DFT results

* NiCoMnMo4B7N7SeS7Br3Cl3 [P3, No. 143]: HSE calculated minimum direct band gap 1.82 eV
* Sc2WCoOs4B2 [P4/mbm, No. 127]: r²SCAN volume per atom 13.2 A^3/atom
* antiperovskite Mn3RhN [Pm-3m]: r²SCAN volumetric mass density 7.73 g cm⁻³, signed distance to the hull of all other phases (positive above) -20 meV per atom, cohesion energy 4.50 eV per atom, total density of states (TDOS) at E_F 0.39 per eV per atom
* Fe3Ge2Si [P6/mmm, No. 191]: r²SCAN formation energy per atom -0.01 eV per atom